First-principles data

* Nb2V9SiB6 (P4/mcc): DFT (r2SCAN) net magnetic moment μ 0.00 μ_B/atom
* chromium cobalt carbide Cr3Co3C (Fd-3m): DFT (r2SCAN) (remark: the magnetic order is undecided) net magnetic moment μ 0.70 μ_B/atom
* Mo(N3)2N (P4mm): DFT-PBEsol net magnetic moment μ 0.00 μ_B/atom
* cobalt titanium molybdenum sulfide CoTiMoS6 (P2/m): r2SCAN+rVV10 net magnetic moment μ 0.00 μ_B/atom
* ordered ZnSe0.8S0.2 (R3m): r2SCAN+rVV10 net magnetic moment μ 0.00 μ_B/atom
* intermetallic V2CrNi (P4_2/mmc): DFT (r2SCAN) net magnetic moment μ 0.00 μ_B/atom
* ZnBeBPN4 (I-4): DFT (r2SCAN) net magnetic moment μ 0.00 μ_B/atom
* HfMo4C5 (R-3m): DFT-PBEsol net magnetic moment μ 0.00 μ_B/atom